GaNa₃P₂ (Ibam) by r2SCAN meta-GGA -> formation energy -0.54 eV/atom
CoFe₃ (P4/mmm), (112) slab by r2SCAN meta-GGA -> surface energy 2.78 J/m2
SrTi15C12O6 (P-31m) by r2SCAN meta-GGA -> density 4.56 g/cm³, cohesive energy 6.97 eV/atom, states at Fermi level 0.099 per eV per atom
Ga2GeSe2Br2 (R-3m) by r²SCAN+rVV10 -> density 4.77 g/cm³, energy above competing phases 103 meV/atom, cohesive energy 3.25 eV/atom